crystal & symmetry & system & functional & result \\
\hline
Tl(CN)$_2$ & I4$_1$/a & - & r²SCAN & net moment 0.00 μB/atom \\
zirconium chloride & Cmmm & temperature: 600, bands: hse06, doping: 20 & Boltzmann transport with scattering in proportion to the density of states (r2SCAN's bands fitted to HSE06's, with spin-orbit coupling) & Seebeck coefficient with 10²⁰ electrons per cm³ at 600 K, with scattering in proportion to the density of states -328 μV/K; Seebeck coefficient with 10²⁰ holes per cm³ at 600 K, with scattering in proportion to the density of states 334 μV/K \\
LiZnI$_6$Br & P1 & - & r2SCAN, of the electrons alone, at long wavelengths & birefringence 0.949 \\
WMo$_2$S$_6$ & Cm & - & HSE06 & calculated least direct gap 1.39 eV \\